Calculated properties

With GGA-PBE, we obtain for In2HfSiO7 [Cm] (remark: doubtful: it includes the strain energy of another functional's geometry) an energy of mixing ΔE_mix (reference states: In₂Hf₂O₇ and In₂Si₂O₇, both in space group C2/m) of 0.531 meV atom⁻¹.